| Formula | Symmetry | Functional | Redness a* less yellowness b* |
|---|---|---|---|
| Ho$_{3}$AsSeS | #156 | r²SCAN+rVV10 | 34 |
| MgCuSn | Pnma | r²SCAN | 11 |